First-principles data

Task: estimate the vdW-DF2 result for Ru(C2H5C5H4)2 on clean aluminum (111) (molecularly adsorbed at 0.91 per nm²) (remark: the same calculation in r2SCAN+rVV10 missed its lab check).
Answer: adsorption energy (negative if bound) -0.69 eV

Q: What does rev-vdW-DF2//r2SCAN+rVV10 give for Pt(MeCp)Me3 adsorbed on hydroxylated bixbyite In2O3(111), with 3.4 bridging OH per nm² (molecularly adsorbed at 0.56 per nm²) (remark: not checked against measurements)?
A: The adsorption energy (negative if bound) is -0.77 eV.

Task: estimate the rev-vdW-DF2 result for Ru(dmpd)2 adsorbed on Ru(10-15) precovered with 1.2 dmpd per nm² (1.69 nm² cell, dmpd: 2,4-dimethylpentadienyl) (remark: this method missed its lab check on clean surfaces; an adsorbed state may be short-lived).
Answer: adsorption energy (negative if bound) -3.21 eV and change in adsorption energy from the clean surface (positive if weaker) 1.48 eV

Q: What does optB88-vdW//rev-vdW-DF2 give for Co(iPr-dad)2 adsorbed on Co/Si-terminated CoSi(100) precovered with 1.9 N(CH3)2 per nm² (1.56 nm² cell, iPr-dad: 1,4-diisopropyl-1,4-diazabutadiene) (remark: the same calculation in rev-vdW-DF2 missed its lab check on clean surfaces)?
A: The adsorption energy (negative if bound) is -1.59 eV and the change in adsorption energy from the clean surface (positive if weaker) is 0.70 eV.

Q: What does optB88-vdW//rev-vdW-DF2 give for MoCp2Cl2 adsorbed on Mo(110) precovered with 9.1 CO per nm² (periodic surface cell of 1.75 square nanometres) (remark: the same calculation in rev-vdW-DF2 missed its lab check on clean surfaces; an adsorbed state may be short-lived)?
A: The adsorption energy (negative if bound) is -2.24 eV.

Q: What does r2SCAN+rVV10//rev-vdW-DF2 give for Si2H6 adsorbed on Si-terminated PtSi(011) (axes b < a < c) precovered with 3.8 CH2CHCH2 per nm² (periodic surface cell of 1.58 square nanometres) (remark: the same calculation in rev-vdW-DF2 missed its lab check on clean surfaces)?
A: The adsorption energy (negative if bound) is -0.38 eV and the change in adsorption energy from the clean surface (positive if weaker) is -0.01 eV.

Task: estimate the rev-vdW-DF2 result for Ni(dmap)2 adsorbed on Ni/Si-terminated NiSi(111) precovered with 5.2 Cl per nm² (1.54 nm² cell, dmap: 1-dimethylamino-2-propoxide) (remark: this method missed its lab check on clean surfaces; the layer rearranges into a higher form than its reference, and a lower one may exist; the search may have missed a lower arrangement of the layer).
Answer: adsorption energy (negative if bound) -2.71 eV

Task: estimate the optB88-vdW//rev-vdW-DF2 result for Cl adatom on Al/Rh-terminated RhAl(110) with 7.9 CH per nm² preadsorbed (periodic surface cell of 1.01 square nanometres) (remark: the same calculation in rev-vdW-DF2 missed its lab check on clean surfaces; the surface itself rearranges; the search may have missed a lower arrangement of the layer).
Answer: adsorption energy (negative if bound) -3.70 eV and change in adsorption energy from the clean surface (positive if weaker) -0.20 eV

Q: What does r2SCAN+rVV10//rev-vdW-DF2 give for Mo(C6H6)2 on Si-terminated tetragonal MoSi2(112) in the presence of preadsorbed hydrogen (4.8 × 10¹⁴ atoms/cm²) (periodic surface cell of 1.65 square nanometres) (remark: the same calculation in rev-vdW-DF2 missed its lab check on clean surfaces)?
A: The adsorption energy (negative if bound) is -1.22 eV and the change in adsorption energy from the clean surface (positive if weaker) is -0.10 eV.

Task: estimate the rev-vdW-DF2//r2SCAN+rVV10 result for acetic acid adsorbed on bare rutile GeO2(110) (molecularly adsorbed at 0.93 per nm²) (remark: depends on the slab's thickness; at best metastable, as a reacted form is lower in r2SCAN+rVV10).
Answer: adsorption energy (negative if bound) -1.31 eV

Task: estimate the ωB97M-V//r2SCAN+rVV10 result for aniline adsorbed on α-quartz SiO2(0001) with 9.7 F per nm² (molecularly adsorbed at 0.70 per nm²) (remark: not checked against measurements).
Answer: adsorption energy (negative if bound) -0.63 eV

Q: What does optB88-vdW//rev-vdW-DF2 give for Al(CH3)2Cl adsorbed on Al/Ni-terminated NiAl(110) precovered with 3.2 PF3 per nm² (0.94 nm² cell) (remark: the same calculation in rev-vdW-DF2 missed its lab check on clean surfaces; it may split as it lands)?
A: The adsorption energy (negative if bound) is -0.94 eV and the change in adsorption energy from the clean surface (positive if weaker) is 0.28 eV.

Task: estimate the rev-vdW-DF2//r2SCAN+rVV10 result for AlEt3 adsorbed on fluorinated anatase TiO2(101), with 5.2 terminal F and 5.2 bridging F per nm² (molecularly adsorbed at 0.86 per nm²) (remark: not checked against measurements; the gap nearly closes, so it's sensitive to the cell and method; counts from the monomer, though the vapour can be largely dimers; at best metastable, as a reacted form is lower in r2SCAN+rVV10).
Answer: adsorption energy (negative if bound) -1.33 eV

Q: What does r2SCAN+rVV10 give for CF2 adsorbed on fluorinated α-Al2O3(1-102), with 8.2 terminal F and 8.2 bridging F per nm² (coverage 0.82 per nm², intact) (remark: not checked against measurements; the surface is metastable, as it has a lower form; a bond of the surface opens)?
A: The adsorption energy (negative if bound) is -1.66 eV.

Q: What does rev-vdW-DF2//r2SCAN+rVV10 give for CF2 on GaN(10-10) with OH on all top Ga sites and H on all top N sites, one per site (molecularly adsorbed at 1.01 per nm²) (remark: not checked against measurements; at best metastable, as a reacted form is lower in r2SCAN+rVV10; a bond of the surface opens)?
A: The adsorption energy (negative if bound) is -0.97 eV.

Task: estimate the rev-vdW-DF2 result for AlBrI2 adsorbate on D0₂₃-type ZrAl3(110), Al termination (remark: this method missed its lab check; some starts fell apart, so it may be short-lived).
Answer: adsorption energy (negative if bound) -2.58 eV and formation energy (against Al(s), HBr(g), HI(g) and H2(g)) -5.38 eV